Simulation summary

1. amorphous HfO₂ surface with an OH density of 6.7 nm⁻², reaction C5H13O2Si* + H* → C3H8 + C2H6O2Si* at a full inhibitor layer of trimethoxy(propyl)silane (bound by Si(nPr)(OMe)3 + H* → SiC5H13O2* + CH4O; 2.5 per nm²), 1.19 nm² of surface per supercell: optB88-vdW//r2SCAN+rVV10 (remark: r2SCAN+rVV10 missed its lab check on layers' densities and losses; one patch of a glass that a learned potential made) activation energy E_a 2.12 eV, reaction energy before product desorption -0.25 eV, ΔE_rxn to the separated products 0.25 eV, by-product desorption energy 0.51 eV
2. hydroxylated α-Al₂O₃(0001) with 15.3 bridging OH/nm², reaction O-H* + AlCl3 → O-AlCl2* + HCl (first ligand exchange), slab model with a 1.37 nm² lateral cell: ωB97M-V//r2SCAN+rVV10 (remark: r2SCAN+rVV10 missed its lab check on barriers) activation energy from the adsorbed state 1.20 eV, energy of the transition state above the separated reactants -1.79 eV, E_b,rev referenced to the adsorbed products 0.37 eV, E_a,overall incl. desorption (largest energy increase from any state to a later one) 1.34 eV
3. clean (100)-oriented TiN surface, reaction hexyne → C6H10* (in which its C bonds to the surface's N; hexyne = 3-hexyne), 1.16 nm² of surface per supercell: RPBE//r2SCAN+rVV10 (remark: r2SCAN+rVV10 missed its lab check on barriers) activation barrier from the adsorbed state 1.11 eV, saddle-point energy relative to the isolated reactants 1.44 eV
4. OH/NH-terminated β-Si₃N₄(0001) (6.0 OH/nm², 6.0 NH/nm²), etch step (*N)2(*NH)SiF + HF(g) + HF(g) → (*N)2SiF2···*NH2 + HF(g) (HF adding across the Si-N back bond (to *NH), with a second HF as the proton's relay), simulation box with 1.50 nm² in-plane area: HSE06-D3(BJ)//r2SCAN+rVV10 with a CCSD(T) cluster correction (remark: r2SCAN+rVV10 missed its lab check on barriers; a higher saddle may lie on the way; the surface is metastable, as it has a lower form) activation energy from the adsorbed state 0.92 eV, ΔE_TS vs. isolated reactants -0.03 eV, reverse energy barrier ΔE‡ relative to an intermediate 0.18 eV, effective activation energy E_a,eff (largest rise from any state to any subsequent state, desorption included) 1.33 eV